Ti₄CH₃ in R3̄m, no. 166, (0001) face by RPBE -> ΔE_ads of undissociated N₂ at the RPBE level -3.28 eV
NaTl-type LiZn in Fd3̄m, no. 227, (1 1 1) face by RPBE -> ΔE_ads of undissociated N₂ at the RPBE level -0.15 eV
Sc₂RhGa₈ in P4/mmm, no. 123, (1 1 3) face by RPBE -> ΔE_ads of undissociated N₂ at the RPBE level -0.25 eV
Fe₆CoGe in R3̄m, no. 166, (0001) face by RPBE -> ΔE_ads of undissociated N₂ at the RPBE level -0.11 eV
Ni₃Si in Pm3̄m, no. 221, (1 1 1) face by RPBE -> ΔE_ads of undissociated N₂ at the RPBE level -0.19 eV
Co3Ni8 in C2/m, (113) surface by RPBE -> ΔE_ads of undissociated N₂ at the RPBE level -0.19 eV
TiGe in Pnma, (210) surface by RPBE -> ΔE_ads of undissociated N₂ at the RPBE level -0.31 eV
Y₃Ge₄ in Cmcm, no. 63, (0 1 0) face by RPBE -> ΔE_ads of undissociated N₂ at the RPBE level -0.43 eV
Mn₃FeCo₄ in P4/mmm, no. 123, (0 0 1) face by RPBE -> ΔE_ads of undissociated N₂ at the RPBE level -0.19 eV
Y₂InGe₂ in P4/mbm, no. 127, (2 1 0) face by RPBE -> ΔE_ads of undissociated N₂ at the RPBE level -0.36 eV
CoNi₆Al in P4/mmm, no. 123, (1 1 2) face by RPBE -> ΔE_ads of undissociated N₂ at the RPBE level -0.22 eV
chalcopyrite MgGeAs₂, (1 1 0) face by RPBE -> ΔE_ads of undissociated N₂ at the RPBE level -0.07 eV
NbSi in Pnma, no. 62, (2 1 0) face by RPBE -> ΔE_ads of undissociated N₂ at the RPBE level -0.31 eV
Th₂Al₃Si₄ in Cmce, no. 64, (1 0 1) face by RPBE -> ΔE_ads of undissociated N₂ at the RPBE level -0.43 eV
Hf₂CuGa₃ in Cm, no. 8, (1 1 1) face by RPBE -> ΔE_ads of undissociated N₂ at the RPBE level -0.48 eV
Ba₄Ge₂O in P2₁/m, no. 11, (0 1 0) face by RPBE -> ΔE_ads of undissociated N₂ at the RPBE level -0.45 eV